DFT results

Task: estimate the HSEsol result for an isolated sheet of NaGaO2 (remark: doubtful).
Answer: electron affinity χ 1.0 eV

Q: What does PW91 give for the (001) surface of In (space group Fm-3m) (12.0 Å film) (remark: doubtful: it includes the strain energy of another functional's geometry)?
A: The surface formation energy is 0.3 J m-2.
Experiment gives In (I4/mmm) a mean surface energy of 0.63 J/m² (generally measured just below the melting point).

Q: What does PET-MAD-S 1.6 (machine-learned potential) give for the (001) surface of scheelite-type BaWO4 (space group I41/a) (12.9 Å film)?
A: The surface formation energy is 0.5 J m-2.

Task: estimate the MACE-MPA-0 (machine-learned potential) result for a neutral Al vacancy (site 3 of 3) in GaAl3O6 (space group R3) (40-atom cell, from the pure elements).
Answer: E_f 11.9 eV

Q: What does DFT-PBEsol give for GaAlP2 (space group #156)?
A: The lattice constant a is 3.847 angstrom and the lattice constant c is 6.334 angstrom.

Task: estimate the DFT (LDA) result for AgCu (space group #129).
Answer: DOS within ~0.2 eV of E_F 0.284 states/eV per atom and mean Fermi speed 10.79 10⁵ m/s

Task: estimate the DFT-PBEsol result for the (110) surface of CaHfIrZn (space group F-43m) (7.0 Å film).
Answer: average nearest-neighbor distance 2.729 angstrom, film thickness (nucleus to nucleus) 6.786 angstrom and closest atom–atom distance 2.576 angstrom

Task: estimate the DFT-PBEsol result for the (010) surface of GeSiC (space group Imm2) (6.9 Å film).
Answer: vacuum work function 4.7 eV